Computed values

1. D019 WIr3, Mn substitutional on W, 25% Mn-doped: DFT-r2SCAN lattice constant a 5.496 Å, lattice constant c 4.395 Å, mean distance from the doped site to its 12 nearest neighbours 2.742 Å, change in volume per atom -0.504 %